rev-vdW-DF2 predicts that an ordered monolayer of the phosphonic acid C8H19O3P (R-PO(OH)2 → RPO3* + H2, R = octyl) on bare Al(111) (3.63 molecules per nm², 1 per cell) (remark: not checked against measurements) has a work function Φ of the uncoated substrate of 4.27 eV.
r2SCAN+rVV10 on rev-vdW-DF2 geometries gives an ordered monolayer of the carboxylic acid C19H38O2 (R-COOH → RCOO* + ½ H2, R = octadecyl) on pristine Cu(110) (molecular coverage 4.46 nm⁻², 2 per periodic cell) (remark: not checked against measurements) a work function Φ of the uncoated substrate of 4.55 eV.
rev-vdW-DF2 gives an ordered monolayer of the thiol C12H26S (R-SH → RS* + ½ H2, R = dodecyl) on uncoated W2N(001) in the tetragonal β-Mo2N structure type (molecular coverage 3.64 nm⁻², 2 per periodic cell) (remark: not checked against measurements) a work function Φ of the uncoated substrate of 4.23 eV.
optB88-vdW on rev-vdW-DF2 geometries gives an ordered monolayer of the amine C4H11N (R-NH2 → RNH2*, R = butyl) on bare Ir(111) (5.24 molecules per nm², 1 per cell) (remark: not checked against measurements; noisy by about 0.05 eV) a work function Φ of the uncoated substrate of 5.77 eV.